Calculated properties

When an In atom (neighbours O at 2.06, 2.08, 2.14, 2.25 and 2.38 Å; nearest metal In at 3.19 Å; 2.09 Å from the defect) at an O vacancy (charge +1; the missing O was bonded to 4 In; nearest metals In at 2.1 Å, In at 2.1 Å, In at 2.4 Å, In at 2.4 Å and Ga at 3.8 Å) in a-In-Ga-O (cation ratio In:Ga = 2:1) is calculated with r²SCAN (remark: not checked against measurements; a learned potential made the glass; it may ionize in a larger cell; this method's Ga and In couplings were 30 to 70% too small in two measured radicals; the isotropic part lacks core polarization), the ¹¹⁵In Fermi contact hyperfine coupling is 993 MHz, the smallest-magnitude principal value of the ¹¹⁵In hyperfine tensor is 947 MHz, the principal hyperfine parameter A_ii of ¹¹⁵In (second largest in magnitude) is 953 MHz and the largest-magnitude principal value of the ¹¹⁵In hyperfine tensor is 1079 MHz.

We ran r2SCAN+rVV10 on Zn in an interstitial position in 3R-MoS2 (space group R3m) and found that its Bader charge on Zn for defect charge state q = +2 is 1.08 e, its Bader charge on Zn for defect charge state q = +1 is 0.97 e and its Bader charge on Zn for defect charge state q = 0 is 0.86 e.

When ZrO2 with the monoclinic P21/c structure, Ga acceptors on 6.25% of the cation sublattice, O-site vacancies (1.56%) providing charge compensation (clamped to the polar phase's (001) plane at -3% biaxial strain, in its own lowest orientation, one quasi-random Zr30Ga2O63 cell) is calculated with LDA (remark: not checked against measurements), the mean static dielectric constant at fixed strain is 18.5, the strain-clamped static relative permittivity normal to the film, longest cell axis out of plane and unique twofold axis in plane is 16.0, the ⟨ε_∞⟩ is 5.28, the minimum principal value of the static relative permittivity tensor at fixed strain is 15.7, the intermediate principal value of the clamped static dielectric tensor is 19.1 and the largest principal static ε_r at constant strain is 20.8.

We ran DD-PBE0 on HSE06 geometries on interstitial F in wurtzite GaN (space group P63mc) (charge 0, spin 1/2, about Cs symmetry, nucleus: Ga with 4 N at 1.88 to 1.95 Å, 1.88 Å from the atom with the most spin) (remark: this charge is never the stable one) and found that its ⁶⁹Ga quadrupolar coupling constant C_Q is 18.2 MHz and its Voronoi spin population of the atom is -0.003 electrons.

We ran B2GP-PLYP-D3(BJ)//ωB97X-D3(BJ) on gaseous MoMeCl⁻ (sextet, anion of: chloro(methyl)molybdenum) and found that its E_elec(S = 3/2) − E_elec(S = 5/2) is 0.61 eV.

We ran ωB97M-V//ωB97X-D3(BJ) on the Al(PH3) + H⁺ + 2e⁻ channel in the electron ionization of gas-phase AlH(PH3) (remark: not checked against measurements) and found that its thermochemical threshold at 0 K is 16.52 eV.

When Pca2₁ HfO2 with 3.12% Sr on cation sites, compensated by vacancies on 1.56% of O sites (stress-free, one quasi-random Hf31SrO63 cell) is calculated with r²SCAN, the mean static dielectric constant at fixed strain is 21.8, the ε_a at fixed strain (static, long axis) is 19.5, the low-frequency dielectric constant along [010], clamped cell is 23.1 and the polar-axis (c) static dielectric constant, strain-clamped is 22.7.

We ran r2SCAN+rVV10 on an unsupported 3-cation-layer Hf0.5Zr0.5O2 (-111) slab cleaved from the monoclinic P21/c phase (Hf and Zr in alternate planes, with 4 × (O replaced by 2 F) on each face per 44 Å² cell) (remark: not checked against measurements) and found that its average Bader charge on the cations of cation plane 1, counting inwards from the surface (mean of the two sides) is 2.74 e and its average Bader charge on the cations of cation plane 2, counting inwards from the surface (mean of the two sides) is 2.67 e.